DFT results

## Al3CoNi (space group P3m1)
rSCAN results
volume: 13 Å³ per atom

## Ba2Pd6SiAs (space group No. 166)
optB86b-vdW results
remark: doubtful: it includes the strain energy of another functional's geometry
formation energy: -0.7 eV per atom

## MgZnSeTe (space group No. 160)
HSE06 results
volume: 28 Å³ per atom

## C20F18 (space group No. 5)
HSE06+D3 results
calculated smallest direct gap: 4.491 eV
hole mass (harmonic mean over directions): 6.921 m_e

## KCs3I4 (space group No. 65)
PBEsol results
remark: doubtful
hole mass (harmonic mean over directions): 1.075 m_e

## MnAu5 (space group No. 59), biaxially strained by +2.4% in the (100) plane
SevenNet-0 (machine-learned potential) results
volume: 18 Å³ per atom

## Ge6SSe3Te2 (space group No. 156), biaxially strained by +1% in the (0001) plane
r2SCAN results
electron effective mass: 0.26 electron masses

## C18H4F4N4Se4 (space group P-1), on the lattice of C18H4F4N4S4
r²SCAN+D3(BJ) results
hole mass (harmonic mean over directions): 1.996 m_e

## K2LiScBr6 (space group No. 87)
PBEsol results
median energy of the optical transitions: 7.483 eV

## Ca2Au4Zn3Ga (space group P-4m2)
PBEsol results
formation energy: -0.5 eV per atom

## Cu2In3Bi2 (space group No. 12)
r2SCAN results
density: 9.016 g/cm³
mean distance to the nearest neighbour: 2.792 Å
lattice constant a: 14.49 Å
lattice constant b: 3.291 Å
lattice constant c: 6.873 Å
β of the conventional cell: 91.52 °

## Sc4AsTeSeS (space group No. 74), 50% unlike-species pairs, Imma ordering
MACE-MPA-0 (machine-learned potential) results
energy relative to the P2/m order: -1.304 meV/atom